Calculated properties

r²SCAN+rVV10 run on NiCu3 [Cmmm] finished: mean density of states in a window of roughly ±0.2 eV centred on E_F = 0.505 states/eV per atom, average v_F = 4.964 10⁵ m/s, ħω_p (directional average) = 6.148 eV, ⟨ρλ⟩ (orientational average) = 7.945 10⁻¹⁶ Ω m², ΔE relative to I4/mmm = -5.06 meV/atom
vdW-DF-C09 run on VIr [Cmcm] finished: mean density of states in a window of roughly ±0.2 eV centred on E_F = 0.606 states/eV per atom
BEEF-vdW run on Al2Si [P-3m1] finished: mean density of states in a window of roughly ±0.2 eV centred on E_F = 0.347 states/eV per atom, average v_F = 10.26 10⁵ m/s
DFT (PBEsol) run on Ca2NiAuN [P4/mmm] (remark: doubtful: the average over energy may be far from the value at the Fermi level itself, and can even change the other way) finished: mean density of states in a window of roughly ±0.2 eV centred on E_F = 0.451 states/eV per atom
r²SCAN+rVV10 run on L12 TiIr3 [Pm-3m], 20 GPa finished: mean density of states in a window of roughly ±0.2 eV centred on E_F = 0.588 states/eV per atom, average v_F = 5.297 10⁵ m/s
r²SCAN+D3(BJ) run on TiNbIn2 [P4/mmm] finished: mean density of states in a window of roughly ±0.2 eV centred on E_F = 0.490 states/eV per atom, average v_F = 4.778 10⁵ m/s
optB88-vdW run on In2Sb2S3Te3 [R-3m] (remark: doubtful) finished: mean density of states in a window of roughly ±0.2 eV centred on E_F = 0.243 states/eV per atom
HSE03 run on Co2PdSn4 [R-3m], +2.25% biaxial strain in (0001), no Poisson relaxation finished: mean density of states in a window of roughly ±0.2 eV centred on E_F = 0.471 states/eV per atom, energy relative to the unstrained structure = 14.85 meV/atom, direction-averaged in-plane stress σ_ip (positive for tension) = 5.288 GPa
DFT (PBEsol) run on MgScTa [I4mm] finished: mean density of states in a window of roughly ±0.2 eV centred on E_F = 0.582 states/eV per atom, average v_F = 2.518 10⁵ m/s, polycrystalline shear modulus in the Voigt-Reuss-Hill approximation = 33.37 GPa, aggregate Young's modulus Y (VRH) = 87.38 GPa, elastic stiffness constant C11 = 177.4 GPa, elastic stiffness constant C12 = 19.84 GPa
DFT (PBEsol) run on In3AlPSb3 [P3m1], at the lattice parameters of In3AlPAs3 finished: mean density of states in a window of roughly ±0.2 eV centred on E_F = 0.128 states/eV per atom
DFT (r2SCAN) run on BaAg2Ga3 [P6/mmm] (remark: doubtful) finished: mean density of states in a window of roughly ±0.2 eV centred on E_F = 0.385 states/eV per atom
WC run on Ti4PtAg [Cmmm] finished: mean density of states in a window of roughly ±0.2 eV centred on E_F = 0.791 states/eV per atom
hybrid DFT (HSE06) run on CsCuF5 [Immm] finished: mean density of states in a window of roughly ±0.2 eV centred on E_F = 0.069 states/eV per atom
optB88-vdW run on InAlZn2 [P4/mmm] finished: mean density of states in a window of roughly ±0.2 eV centred on E_F = 0.356 states/eV per atom
DFT (r2SCAN) run on LaTi2Si4 [I4/mmm] finished: mean density of states in a window of roughly ±0.2 eV centred on E_F = 0.407 states/eV per atom
AM05 run on Zr2RhGe [P21/m] finished: mean density of states in a window of roughly ±0.2 eV centred on E_F = 0.852 states/eV per atom
rVV10+SOC run on L12 CrPd3 [Pm-3m] (remark: not the ground state) finished: mean density of states in a window of roughly ±0.2 eV centred on E_F = 1.380 states/eV per atom, largest atomic spin magnetic moment = 2.853 μB, largest orbital moment magnitude on any atom = 0.031 μB
LAK run on Zr2Si2TeSe [P4mm] finished: mean density of states in a window of roughly ±0.2 eV centred on E_F = 0.126 states/eV per atom
WC run on YFe2Si2 [I4/mmm] finished: mean density of states in a window of roughly ±0.2 eV centred on E_F = 0.944 states/eV per atom
DFT (PBEsol) run on WNb2VC4 [Pmm2] finished: mean density of states in a window of roughly ±0.2 eV centred on E_F = 0.778 states/eV per atom, polycrystalline shear modulus in the Voigt-Reuss-Hill approximation = 141.0 GPa, aggregate Young's modulus Y (VRH) = 367.8 GPa, VRH Poisson's ratio = 0.304, longitudinal wave velocity of the polycrystalline aggregate = 7.361 km/s, transverse sound velocity v_t of the polycrystalline aggregate = 3.905 km/s
DFT (PBEsol) run on YScAg4 [Cmmm] finished: mean density of states in a window of roughly ±0.2 eV centred on E_F = 0.409 states/eV per atom, polycrystalline shear modulus in the Voigt-Reuss-Hill approximation = 39.50 GPa, aggregate Young's modulus Y (VRH) = 104.2 GPa, ħω_p (directional average) = 4.043 eV, ⟨ρλ⟩ (orientational average) = 18.09 10⁻¹⁶ Ω m², VRH Poisson's ratio = 0.319
hybrid DFT (HSE06) run on Ge2Si2C [R3m] finished: mean density of states in a window of roughly ±0.2 eV centred on E_F = 0.082 states/eV per atom
hybrid DFT (HSE06) run on Nb6TaZn [I4/mmm] finished: mean density of states in a window of roughly ±0.2 eV centred on E_F = 0.908 states/eV per atom
HSE03+SOC run on HfPd [Pmma] finished: mean density of states in a window of roughly ±0.2 eV centred on E_F = 0.576 states/eV per atom, average v_F = 4.536 10⁵ m/s
DFT (r2SCAN) run on Na3HgF6 [R3], 16 GPa (remark: doubtful: the average over energy may be far from the value at the Fermi level itself, and can even change the other way) finished: mean density of states in a window of roughly ±0.2 eV centred on E_F = 0.904 states/eV per atom
DFT (r2SCAN) run on TiRhZn [P4mm] finished: mean density of states in a window of roughly ±0.2 eV centred on E_F = 0.491 states/eV per atom, ħω_p (directional average) = 2.630 eV, intraband plasma energy for polarisation parallel to the basal plane = 3.153 eV, Drude plasma energy ħω_p along the c axis = 0.931 eV, ⟨ρλ⟩ (orientational average) = 23.98 10⁻¹⁶ Ω m², bulk resistivity × MFP, basal plane = 16.48 10⁻¹⁶ Ω m²
DFT (PBEsol) run on Ta3NbAsSb3 [Cm] finished: mean density of states in a window of roughly ±0.2 eV centred on E_F = 0.239 states/eV per atom
r²SCAN+SOC run on In3AlSe6 [R3], +1.5% biaxial strain in (0001), no Poisson relaxation finished: mean density of states in a window of roughly ±0.2 eV centred on E_F = 0.083 states/eV per atom, energy relative to the unstrained structure = 5.703 meV/atom, direction-averaged in-plane stress σ_ip (positive for tension) = 2.389 GPa
TASK run on Al4NPBi2 [Pm] finished: mean density of states in a window of roughly ±0.2 eV centred on E_F = 0.148 states/eV per atom
WC run on Hf3TaPd2 [P4mm] (remark: doubtful: the result may owe much to the strain of another method's geometry) finished: mean density of states in a window of roughly ±0.2 eV centred on E_F = 0.617 states/eV per atom
DFT (PBEsol) run on YPdP [P63/mmc], +3% biaxial strain in (0001), no Poisson relaxation (remark: doubtful: the average over energy may be far from the value at the Fermi level itself, and can even change the other way) finished: mean density of states in a window of roughly ±0.2 eV centred on E_F = 0.362 states/eV per atom
DFT-LDA run on MgNbCuNi [F-43m], at the lattice parameters of MgNbIrNi finished: mean density of states in a window of roughly ±0.2 eV centred on E_F = 0.461 states/eV per atom, average v_F = 2.744 10⁵ m/s, largest atomic spin magnetic moment = 0.000 μB